[PBE+D3(BJ)] Sn₃SSe₅ [#146]: energy of formation = -0.39 eV per atom
[SCAN] Mo4AlSe8 [F-43m], started as Imm2 (remark: doubtful: it includes the strain energy of another functional's geometry): energy of formation = -0.68 eV per atom
[LAK] In₃Cu₃Sb₂ [#25] (remark: doubtful: it includes the strain energy of another functional's geometry): energy of formation = 0.22 eV per atom
[MACE-MPA-0 (machine-learned potential)] BaNbPO2 [P4/mmm]: energy of formation = -1.96 eV per atom